Simulation summary

PuYBa₂O₆ [I4/m]; r2SCAN+U; energy above the convex hull: 0.0 meV atom⁻¹; theoretical density: 7.18 g/cm³
half-Heusler IrTaGe; r2SCAN + SOC; valence-band spin splitting: 38 meV; spin-splitting parameter α of the valence band: 0.38 eV Å; conduction-band spin splitting Δ_c: 0.00 meV
CuHTe [P1̄]; r2SCAN+rVV10; ε_1 at 633 nm: -0.49; ε_2 at 633 nm: 1.5
Fe₃Tl₂S₄ [Ibam]; r2SCAN + SOC; magnetic anisotropy constant K: 0.30 MJ/m³; magnetocrystalline energy: 0.12 meV per magnetic atom
C₁₆H₁₂O₅ [P1̄]; r2SCAN+rVV10 shifted to the HSE06 gap; n(589 nm) nearly ⊥ bc: 1.59; index of refraction at 589 nm for light polarized 36° from the c-axis: 2.23; principal refractive index at 589 nm (29° from b): 2.42
Zn₂Mn₆CN [P4/mmm]; DFT-r2SCAN; shear modulus G: 79.3 GPa; E: 194 GPa; Poisson ratio: 0.23; theoretical density: 6.45 g/cm³; K: 118 GPa; universal anisotropy factor A_U: 0.16
PmBa₂SbO₆ [Fm3̄m]; DFT-r2SCAN; mean Bader effective charge Q_B of Ba: 1.59 e; mean Bader effective charge Q_B of Pm: 2.17 e; mean Bader effective charge Q_B of Sb: 3.05 e; mean Bader effective charge Q_B of O: -1.40 e
ordered BaSe₀.₇₅S₀.₂₅ [Pmmm]; r2SCAN + SOC; valence-band spin splitting: 0.00 meV; spin-splitting parameter α of the valence band: 0.00 eV Å; conduction-band spin splitting Δ_c: 0.00 meV; conduction band spin splitting parameter α_c: 0.00 eV Å
MgSiB₂O₆ [R3̄]; DFT-HSE06; theoretical minimum direct band gap: 8.05 eV; theoretical band-gap energy (incl. SOC): 7.79 eV
ScBa₂GeO₆ [Fm3̄m]; DFT-r2SCAN; average volume per atom: 13.2 Å3/atom
Y₈P₄Se₃S [R3̄m]; DFT-r2SCAN; Y 4d electron count per atom (filled states): 2.0; P 3p electron count per atom (filled states): 4.0; E_F-referenced center of mass of the occupied P 3p partial DOS: -3.40 eV; Se 4p electron count per atom (filled states): 4.7; E_F-referenced center of mass of the occupied Se 4p partial DOS: -4.74 eV; S 3p electron count per atom (filled states): 4.8
MoFe₂Sr₃O₉ [P3̄m1]; r2SCAN+U; bulk modulus: 160 GPa
NaAu2Ga4 [Pnma]; DFT-r2SCAN; Im ε_inter at ħω = 3 eV: 13; Im ε_inter at ħω = 5 eV: 4.0
TbPuPBr2 [P3m1]; r2SCAN+rVV10; dip position in the reflection spectrum: 580 nm; reflectance at the dip minimum: 15 %
CsNaF3 [C2/m]; DFT-r2SCAN; density-of-states mass of conduction electrons: 32 mₑ; effective density of states at the conduction band edge at 300 K: 4.6e+21 per cm³; hole mass: 16 mₑ; density-of-states mass m_d* for holes: 18 mₑ; valence band effective density of states N_v at 300 K: 1.9e+21 per cm³; E(VB) − E(VB−1): 0.00 eV
ordered YSe₁.₇₅S₀.₂₅ [P1]; DFT-r2SCAN; shortest Se–Se bond length: 2.49 Å; minimum Y–S interatomic distance: 2.84 Å; minimum Y–Se interatomic distance: 2.90 Å